Calculated properties

compound  system  method  remark  result
the aqueous equilibrium [Mn(H2O)6]²⁺ + C6H5N3 ⇌ [Mn(C6H5N3)(H2O)5]²⁺ + H2O  ligand, in any protonation state: benzotriazole  r2SCAN-D4/SMD//B3LYP-D4 with 12 explicit outer waters  the same calculation in ωB97M-V/SMD missed its lab check; the method's mean absolute error on like measurements is 1.9 log units  log10 of the binding constant at 25 °C 0.3
germanium-doped ZrO2, antipolar orthorhombic phase (Pbca), dopant concentration 12.5% of cation sites  0 GPa, Zr28Ge4O64 quasirandom supercell, single configuration  r2SCAN+rVV10  -  effective coordination number of Ge 5.2; mean bond length of Ge 1.895 Å; effective coordination number of Zr 6.7; mean bond length of Zr 2.142 Å; effective coordination number of O 3.2; mean bond length of O 2.098 Å
Si(111), with one H on each top Si atom  etch step (*Si)SiBr3 + HF(g) + H2O(g) → *SiH + H2O(g) + SiBr3F(g) (HF breaking the last Si-Si back bond, with H2O as the proton's relay), 1.15 nm² cell  RPBE//r2SCAN+rVV10  r2SCAN+rVV10 missed its lab check on barriers; a higher saddle may lie on the way; the saddle covers only a later part of the step  activation barrier (from the adsorbed state) 2.07 eV; transition-state energy (relative to the separated reactants) 1.77 eV
bare TiN(100) surface  reaction SiMe3(NMe2) → C5H14NSi* + H* (by C-H scission, on the surface's metal atoms; SiMe3(NMe2) = (dimethylamino)trimethylsilane), cell footprint 1.16 nm², gas pressure set to 10 Pa  transition-state theory on r2SCAN+rVV10  this method missed its lab check on sticking probabilities; assumes that the H is carried off  log10 of the net rate per site in s⁻¹, ignoring competing reactions (150 °C) -6.0; log10 of the net rate per site in s⁻¹, ignoring competing reactions (250 °C) -5.5; log10 of the net rate per site in s⁻¹, ignoring competing reactions (350 °C) -5.0; log10 of the net rate per site in s⁻¹, ignoring competing reactions (450 °C) -4.7
gas-phase dissociative ionization e⁻ + WO2(NMe2) → WO(NMe2) + O⁺ + 2 e⁻  -  r2SCAN-D4//ωB97X-D3(BJ)  not checked against measurements  thermochemical threshold energy at 0 K 21.40 eV
a-SiO2 (4.1 OH/nm²)  (1,3-cyclohexadiene)(p-cymene)ruthenium adsorbed on a full inhibitor layer of (dimethylamino)trimethylsilane (bound by SiMe3(NMe2) + H* → SiC3H9* + C2H7N; 2.8 per nm²), less one molecule per cell,, slab cell with a surface area of 1.45 nm²  transition-state theory on rev-vdW-DF2//r2SCAN+rVV10  not checked against measurements; one patch of a glass that a learned potential made; the slab has a lower form; with estimated vibrations  Arrhenius activation energy of molecular desorption (250 °C) 0.67 eV; log10 of the rate constant of molecular desorption in s⁻¹ (150 °C) 10.9; log10 of the rate constant of molecular desorption in s⁻¹ (250 °C) 12.4
*Co(CH2CHCH2) + *O → *Co(CH2CHCH) + *OH on Co(0001)  -  rev-vdW-DF2  -  C-H distance in the transition state (breaking bond) 1.51 Å; H-O distance in the transition state (forming bond) 1.25 Å; magnitude of the transition state's imaginary frequency (rigid slab) 1501 cm-1; net Bader charge on the adsorbate in the transition state -1.03 e; zero-point correction to the forward barrier -0.13 eV
Al_Ti substitutional defect in the Ti3AlC(001)/m-HfO2(001)/Ti3AlC(001) heterostructure  electrode surface layer at interface 1, site coordination 4 Al + 1 C + 1 O, 7.5×10¹³/cm²  LAK  one site in one model; unstable Bader basins  Bader charge of the Al atom 1.62 e
CuAu-I ordered In0.5Ga0.5As  vacant Ga site, net spin moment: 0 μB for charge -1, 1 μB for charge -2  HISS  the spin is unsure; may be a broken-symmetry spin state; this method missed its lab check  transition level above valence band (-1/-2) 0.55 eV; transition level below conduction band (-1/-2) 0.40 eV
amorphous In-Ga mixed oxide with a molar In-to-Ga ratio of 1:1  O atom (bonded to 1 In and 2 Ga; 3.35 Å from the defect) at an O vacancy holding two H (charge +2; as one H on metal and a hydroxyl; the missing O was bonded to 2 In and 1 Ga; nearest metals Ga at 1.9 Å, In at 2.3 Å, In at 2.3 Å, Ga at 3.6 Å and In at 3.7 Å)  LAK on r2SCAN geometries  such values missed their lab check; a learned potential made the glass  quadrupole coupling C_Q of ¹⁷O 4.18 MHz
amorphous InGaZnO4 with a low mass density of 5.24 g cm⁻³  In atom (bonded to 6 O; to 7 O without the defect; 2.93 Å from the defect) at an O vacancy holding two H (charge +2; as one H on metal and a hydroxyl; the missing O was bonded to 2 In and 2 Zn; nearest metals In at 2.0 Å, In at 2.2 Å, Zn at 2.2 Å, Zn at 2.3 Å and Ga at 3.4 Å)  HSE06 on r2SCAN geometries  such values missed their lab check, which had only other elements; a learned potential made the glass; the sign means little, as η is near 1  quadrupole coupling C_Q of ¹¹⁵In 178 MHz
beta-gallium oxide  Ag incorporated on the Ga sublattice, Ga site with 6 O ligands, mean bond length 2.00 Å, net spin moment 1 μB when the charge is -1 and 0 μB when it is -2  HISS  this method missed its lab check  transition level above valence band (-1/-2) 4.03 eV; transition level below conduction band (-1/-2) 1.36 eV
a 6-atom Ti cluster on Ti(0001)  unreacted with the surface  GGA-PBEsol  the same calculation in r2SCAN+rVV10 missed its lab check; the program warned about an electronic state; the slab's magnetism may be an artefact  energy of the heaped or upright form less the flat-lying form 0.32 eV
borophosphosilicate glass with three B and two P to 14 Si (modelled as Si28B6P4O75)  one N2 molecule, at one cell's bottleneck, in a ring of 5 Si, 2 B and 7 O atoms, centred 1.97 Å from the nearest atom of the undisturbed glass, closest contact N to B 2.59 Å  r2SCAN+rVV10  not checked against measurements; the glass is a bond-switching model  barrier to permeation (highest point of the easiest path through the glass, relative to the free gas) 0.99 eV; barrier to diffusion (highest point of the easiest path through the glass, relative to the lowest site) 1.19 eV; zero-point correction to the barrier to permeation 0.05 eV
interlayer of oxygen (8 atoms/nm²) sandwiched between Si-terminated (111) surfaces of fluorite-structure NiSi2  bottom layer first, close-packed rows kept parallel, leads in twinned orientation  r2SCAN + Landauer transport  this method missed its lab check on sharp joins of pure metals; an idealized interface  specific resistance 17.7 fΩ m²; mean electron reflection probability 91.0 %; Landauer conductance per area 0.05154 ×10¹⁵ S/m²
a-Si3N4 surface bearing 4.3 NH2 groups and 4.3 NH groups per nm²  SnCl4 adsorbed, slab cell with a surface area of 1.16 nm²  transition-state theory on optB88-vdW//r2SCAN+rVV10  not checked against measurements; one patch of a glass that a learned potential made; the slab has a lower form  Arrhenius activation energy of molecular desorption (250 °C) 1.46 eV; log10 of the rate constant of molecular desorption in s⁻¹ (150 °C) 0.4; log10 of the rate constant of molecular desorption in s⁻¹ (250 °C) 3.8; log10 of the rate constant of molecular desorption in s⁻¹ (350 °C) 6.0; log10 of the rate constant of molecular desorption in s⁻¹ (450 °C) 7.6